Simulation summary

Cu2O(100) with 5.6 bridging OH per nm² (a model of copper's native oxide), tetrakis(dimethylamido)zirconium adsorbed, 1.43 nm² cell / r2SCAN+rVV10 (remark: includes a rearrangement of the surface) / shortest distance from the molecule's Zr to the surface's O: 2.20 Å / shortest distance from the molecule's N to the surface's Cu: 1.89 Å / shortest distance from the molecule's N to the surface's H: 2.36 Å / elongation of the molecule's most stretched Zr-N bond on adsorption: 17 % / net Bader charge of the adsorbed molecule: 0.26 e